Task: estimate the r2SCAN+U shifted to the HSE06 gap result for MgCoMn3O8 [Cm].
Answer: refractive index at long wavelengths 2.36, electronic permittivity 5.59, refractive index at 589 nm 2.73, birefringence at long wavelengths 0.099, birefringence at 589 nm 0.100 and onset of direct absorption at 1 per μm 1.99 eV

Q: What does r2SCAN+rVV10 give for Ba(110) on Mo2C(101) (ζ-Fe2N structure)?
A: The work of separation is 2.14 J/m², the work of adhesion (at most twice the metal's surface energy) is 0.88 J/m² and the contact angle is 0 degrees.

Task: estimate the r2SCAN+rVV10 result for hexagonal HgO.
Answer: rms displacement along one axis at 0 K (Hg) 0.038 Å and rms displacement along one axis at 0 K (O) 0.066 Å

Q: What does r2SCAN give for Sc2MgAu2Zn2Al [P-4m2]?
A: The field gradient Vzz (Au) is 2.17 ×10²¹ V/m² and the field gradient's asymmetry (Au) is 0.38.

Q: What does r2SCAN+rVV10 with HSE06 band edges give for BeO(10-10) on BiOF(001) (remark: this method missed its lab check)?
A: The valence offset (film less substrate) is 0.28 eV and the conduction offset (film less substrate) is 5.78 eV.

Q: What does r2SCAN+SOC give for CsCdVCl6 [C2]?
A: The magnetic anisotropy constant is 0.0022 MJ/m³ and the magnetic anisotropy energy is 0.0038 meV per magnetic atom.

Task: estimate the r2SCAN result for trigonal Cl9 Na1 Rb3 Sc2 [P-3m1, trigonal].
Answer: spin wave stiffness 466 meV Å² and exchange stiffness 0.46 pJ/m

Task: estimate the r2SCAN result for rhombohedral F10 Hg1 Pb4 [R-3m, rhombohedral].
Answer: field gradient Vzz (Hg) -9.35 ×10²¹ V/m², field gradient's asymmetry (Hg) 0.00, quadrupole coupling size (Hg) 87.5 MHz and highest NQR line (Hg) 43.8 MHz

Q: What does r2SCAN give for an Yb3Si5/ZnTe(110) Schottky contact?
A: The interface energy is -0.27 J/m².

Task: estimate the r2SCAN+rVV10 with HSE06 band edges result for F-43m AlAs(100) on I-42d ZnSnAs2(100), fit 3 (remark: not checked against measurements).
Answer: valence offset (film less substrate) -0.75 eV and conduction offset (film less substrate) 0.59 eV

Task: estimate the r2SCAN with HSE06 band edges result for Tm on Sr's site in SrZrF6 [Cmme] (in the growth that favours it most) (remark: further charges may be stable).
Answer: formation energy with Fermi level at valence band top (charge 0) 0.84 eV

Q: What does r2SCAN+U+rVV10 give for monoclinic Cl8 Hg2 Ni1 Tl2 [C2/m, monoclinic]?
A: The formation energy is -0.94 eV/atom.

Task: estimate the r2SCAN+SOC result for tetragonal Ca2 Mn1 Pd9 [P4/mmm, tetragonal].
Answer: magnetic anisotropy constant -0.017 MJ/m³ and magnetic anisotropy energy -0.021 meV per magnetic atom

Task: estimate the r2SCAN+SOC result for monoclinic Au2 Fe1 [C2/m, monoclinic].
Answer: orbital moments (spins along [0.98 0 1], Fe) 0.044 μB and orbital moments (spins along [−0.47 0 1], Fe) 0.009 μB

Q: What does r2SCAN+U give for a random alloy of Zn(VxAl1−x)2O4 (x = 0.125) [I41/amd, tetragonal]?
A: The mean nearest neighbour distances (V–O) is 2.01 Å and the mean nearest neighbour distances (Al–O) is 1.91 Å.

Q: What does r2SCAN+SOC give for tetragonal C1 La2 Mn1 Zn1 [P4/mmm, tetragonal]?
A: The magnetic anisotropy constant is 0.011 MJ/m³ and the magnetic anisotropy energy is 0.0079 meV per magnetic atom.

Task: estimate the r2SCAN+SOC result for monoclinic Li3 Mg2 O6 Ru1 [C2/m, monoclinic].
Answer: orbital moments (spins along [0.36 0 1], Ru) -0.013 μB and orbital moments (spins along b, Ru) -0.010 μB

Task: estimate the r2SCAN with HSE06 band edges result for Cl on O's site in LiNbO3-type ZnTiO3 [R3c] (in the growth that favours it most) (remark: further charges may be stable).
Answer: formation energy with Fermi level in mid gap 1.16 eV

Q: What does r2SCAN give for tetragonal Hf1 Pt1 Y1 [P4/nmm, tetragonal]?
A: The field gradient Vzz (Hf) is 6.23 ×10²¹ V/m², the quadrupole coupling size (Hf) is 508 MHz and the highest NQR line (Hf) is 109 MHz.

Q: What does r2SCAN give for the 193Ir Mössbauer spectrum of tetragonal Hf2 Ir2 La1 [I4/mmm, tetragonal]?
A: The quadrupole splitting (Ir) is -3.08 mm/s, the field gradient Vzz (Ir) is -20.0 ×10²¹ V/m² and the field gradient's asymmetry (Ir) is 0.00.

Q: What does r2SCAN give for tetragonal Ga1 Rh1 V2 [P4/mmm, tetragonal]?
A: The best other order less best altermagnet is 1.2 meV per magnetic atom.

Task: estimate the r2SCAN result for tetragonal Al3 Cu1 Pt4 [I4/mmm, tetragonal].
Answer: field gradient Vzz (Pt) 12.5 ×10²¹ V/m² and field gradient's asymmetry (Pt) 0.54

Q: What does G0W0 from HSE06 give for cubic Cs2AgInCl6 (after r2SCAN+rVV10 structural relaxation)?
A: The calculated band gap is 3.71 eV.

Q: What does r2SCAN shifted to the HSE06 gap give for monoclinic Gd1 Li4 O6 Tc1 [C2, monoclinic]?
A: The direct absorption at 589 nm is 14 per μm.